Calculated properties

an isolated system of one neutral beryllium atom and one neutral strontium atom (lowest electronic state found, relative to the separate atoms) was studied in scalar-relativistic MP2 (remark: not checked against measurements), where its interaction energy (0.1 Å apart) equals 10497.2 eV, its interaction energy (0.125 Å apart) equals 7257.3 eV, its interaction energy (0.15 Å apart) equals 5244.4 eV, its interaction energy (0.2 Å apart) equals 3028.4 eV, its interaction energy (0.25 Å apart) equals 1948.1 eV and its interaction energy (0.3 Å apart) equals 1349.1 eV. Within scalar-relativistic CCSD(T), an isolated pair of neutral Ge and Hg atoms (lowest electronic state found, relative to the separate atoms) (remark: not checked against measurements) is found to have an interaction energy (1.5 Å apart) of 22.15 eV, an interaction energy (1.6 Å apart) of 14.08 eV, an interaction energy (1.8 Å apart) of 5.430 eV, an interaction energy (2 Å apart) of 1.770 eV, an interaction energy (2.2 Å apart) of 0.258 eV and an interaction energy (2.4 Å apart) of -0.275 eV.